PtGe2O6 in P42/mnm, no spin by r²SCAN => computed energy gap 2.0 eV
MgCoSb6 in P-3m1, #164 by r2SCAN+rVV10 => heat of formation 0.0 eV per atom
LiNbRu2 in Fm-3m, #225 by r²SCAN => total magnetic moment per atom 0.0 μB/atom
SrAgScTe3 in Cmcm by r2SCAN+rVV10 => total magnetic moment per atom 0.0 μB/atom
Ca2MgMn2P2O2 in I4/mmm by r²SCAN => density 3.71 g/cm³, formation energy with respect to competing phases 41 meV/atom, E_coh 4.65 eV per atom
In3O5 in P3, #143 by r²SCAN (remark: the magnetic order is undecided) => largest atom-resolved magnetic moment 0.41 μB, spontaneous magnetization 0.04 T, unsigned degree of spin polarisation at E_F 95 %, energy change from FM to the most stable non-FM ordering 0.0 meV per magnetic atom
CrAu7Bi in P4mm, #99 by r²SCAN => density 15.01 g/cm³, formation energy with respect to competing phases 103 meV/atom, E_coh 3.25 eV per atom, density of states at the Fermi energy 0.34 per eV per atom
In3WO6 in Ia-3d, #230 by r²SCAN => atomic volume 15 Å³ per atom